Computed values

ScZrIn₂ (P4/mmm), (1 0 2) face, ScZrIn₂ termination above ScZrIn₂ | r2SCAN | surface energy: 1.2 J/m²
BiInS3 (Pnma), V on In's site, in the growth that favours it most | r²SCAN+rVV10 with HSE06 band edges | formation energy at the VBM for charge state +2: -0.94 eV | formation energy at the VBM for charge state +1: -0.28 eV | formation energy at the VBM for charge state 0: 0.52 eV | formation energy at the VBM for charge state -1: 2.16 eV
gadolinium niobate (C2/c), (1 1 1̄) face, O termination above Gd | r2SCAN | Gd magnetic moment (topmost sites, within atomic spheres): 6.80 μB
InAlSb (In fraction 0.489) (F4̄3m), configurationally random alloy | r²SCAN+rVV10 | mean first-shell distance R for In–Sb pairs: 2.81 Å | mean first-shell distance R for Al–Sb pairs: 2.68 Å